compound	space group	case	method	remark	result
InGa3N2As2	Cmm2, #35	tin incorporated on the indium sublattice (Sn_{In}), 1 in 4	DFT-PBEsol	-	density of states within about 0.4 eV of the Fermi level 0.125 states/eV per atom
gold tin antimonide Au3SnSb2	I4/mmm, #139	(100) facet, 4.0 Å film	PET-MAD-S 1.6 (machine-learned potential)	-	surface energy 0.44 J/m²
TiRuRhAl intermetallic	F-43m, #216	(110) facet, 4.3 Å film	DFT-HSE06	-	density of states within about 0.2 eV of the Fermi level 0.437 states/eV per atom
alpha-quartz GeO2	P3121, #152	bismuth incorporated on the germanium sublattice (Bi_{Ge}), 1 in 9	DFT-HSE06	-	lattice constant c 5.739 Å; mean distance from the doped site to its 4 nearest neighbours 2.083 Å; change in volume per atom 5.412 %
RbFeO6I	P312, #149	(11-20) facet, 7.5 Å film	vdW-DF-cx	-	ionization potential 6.29 eV
magnesium vanadium oxide MgVO3	Cmcm, #63	-	PBE0	-	computed widest gap near the Fermi level 4.810 eV; computed gap between filled and empty levels 4.810 eV; largest spin moment on one atom 0.782 μB
TaRhCu4 intermetallic	F-43m, #216	neutral copper-on-tantalum antisite defect (Cu_{Ta}), 24-atom cell	N12	-	density of states within about 0.4 eV of the Fermi level 0.499 states/eV per atom
Hf4Nb2TiC7	Imm2	Ta substituting for Nb (site 1 of 2), 1 in 4	DFT-HSE06	-	density of states within about 0.4 eV of the Fermi level 0.189 states/eV per atom
TiCoGe	Pnma	(100) surface, 12.3 Å film	DFT-r2SCAN	-	computed band gap 0.00 eV
calcium manganese selenide Ca5MnSe6	C2/m, #12	-	DFT-PBEsol	-	largest spin moment on one atom 4.465 μB
palladium silver thallium chloride PdAgTl2Cl6	Fm-3m, #225	tin incorporated on the thallium sublattice (Sn_{Tl}), 1 in 8	DFT-r2SCAN	-	lattice constant a 10.01 Å; mean distance from the doped site to its 12 nearest neighbours 3.362 Å; change in volume per atom -0.072 %
thallium copper manganese selenide TlCuMnSe2	I-4m2, #119	bismuth incorporated on the manganese sublattice (Bi_{Mn}), 1 in 5	r2SCAN+rVV10	not the ground state	net spin moment of the cell 19 μB; largest spin moment on one atom 4.279 μB
CaFe2SiP	I4mm, #107	-	DFT-HSE06	-	density of states within about 0.2 eV of the Fermi level 0.554 states/eV per atom
chromium tin selenide CrSn4Se8	R-3m, #166	neutral boron at an interstitial site (B_{i}), 26-atom cell, from the pure elements	DFT-r2SCAN	-	formation energy 1.17 eV
As5Te7I	P1, #1	silicon incorporated on the arsenic sublattice (Si_{As}) (site 1 of 5), 1 in 10	rev-vdW-DF2	-	lattice constant a 4.042 Å; lattice constant b 7.398 Å; lattice constant c 13.57 Å; mean distance from the doped site to its 3 nearest neighbours 2.663 Å; change in volume per atom -1.332 %
Ca2NF	Fd-3m, #227	-	DFT-HSE06	-	computed band gap 3.00 eV
L21 MnCo2Sn	-	indium incorporated on the manganese sublattice (In_{Mn}), 1 in 8	DFT-PBEsol	-	density of states within about 0.4 eV of the Fermi level 0.477 states/eV per atom; spin polarisation near the Fermi level 38.89 %; net spin moment of the cell 36.2 μB; largest spin moment on one atom 3.209 μB
Ag2SiAs2	I-42d	(110) surface, 12.0 Å film	DFT-r2SCAN	-	surface energy 0.49 J/m²
nickel silicide NiSi	Pmmn, #59	(010) facet, 9.8 Å film	DFT-PBEsol	-	density of states within about 0.2 eV of the Fermi level 0.357 states/eV per atom
magnesium hafnium oxide Mg2HfO4	I41/amd, #141	neutral magnesium-on-hafnium antisite defect (Mg_{Hf}), 28-atom cell, from the pure elements	DFT-HSE06	doubtful: two programs disagree under PBEsol	formation energy 8.65 eV
ZrCu2Zn10	P-1	Au substituting for Zn (10-fold site), 1 in 20	DFT-PBEsol	-	substitution energy -0.20 eV
SnGe6	Imm2	Al substituting for Ge (site 2 of 7), 1 in 24	DFT-r2SCAN	-	substitution energy 0.12 eV
Ti6N5	C2/m	(110) surface, 8.5 Å film	DFT-HSE06	-	computed band gap 0.00 eV
Cs4SSe	R-3m, #166	iodine incorporated on the sulfur sublattice (I_{S}), 1 in 4	DFT-PBEsol	doubtful: the moment doesn't fit the electron count, so bands are partly filled on this k-mesh	net spin moment of the cell 0.750 μB; largest spin moment on one atom 0.004 μB
Rh3PtGa2	P2/m	neutral Ga-on-Pt antisite, 24-atom cell, from the pure elements	DFT-HSE06	doubtful: it includes the strain energy of another functional's geometry	formation energy -1.32 eV
ZrPS	C2/m, #12	neutral nitrogen at an interstitial site (N_{i}), 30-atom cell, from the pure elements	MACE-MPA-0 (machine-learned potential)	-	formation energy 0.66 eV
CdZn4SSe4	I-4m2, #119	neutral sulfur self-interstitial (S_{i}), 30-atom cell, from the pure elements	DFT-HSE06	doubtful: it includes the strain energy of another functional's geometry	formation energy 1.70 eV
barium palladium oxide BaPdO3	C2/m, #12	(010) facet, 8.4 Å film	MACE-MPA-0+D3(BJ) (machine-learned potential)	-	surface energy 0.95 J/m²
MgCd3S3Se	P3m1, #156	neutral sulfur-site vacancy (V_{S}) (site 1 of 3), 32-atom cell	DFT-r2SCAN	-	mean outward shift of the defect site's first shell of neighbours -0.181 Å; largest shift of a host atom 0.836 Å
Bi2SeSCl2	Pmc21, #26	-	r2SCAN+D3(BJ)	doubtful: the cell and its end members may not have kept one structure	energy of mixing from BiSCl and BiSeCl in the Pnma structure 6.091 meV/atom
BaOsCoO6	P312	neutral O vacancy, 27-atom cell	DFT-PBEsol	-	net spin moment of the cell 1 μB; largest spin moment on one atom 0.664 μB
Sc4Ru2GaSn intermetallic	R-3m, #166	-	DFT-HSE06	-	density of states within about 0.4 eV of the Fermi level 0.395 states/eV per atom